| Crystal | Case | Method | Remark | Core-level Cd 3d binding-energy shift (relative to Cd on Ga's site at charge -1) [eV] | Initial-state part of the Cd 3d shift (relative to Cd on Ga's site at charge -1) [eV] | Final-state (screening) part of the Cd 3d shift (relative to Cd on Ga's site at charge -1) [eV] |
|---|---|---|---|---|---|---|
| zinc-blende GaP | Cd_Ga–N_P, charge -1, atom: Cd with 1 N at 2.31 Å and 3 P at 2.53 Å, part of the defect | r²SCAN ΔSCF | such values missed their lab check, which had only other elements; one k-point can split like atoms by about 0.3 eV | 0.17 | -0.01 | 0.18 |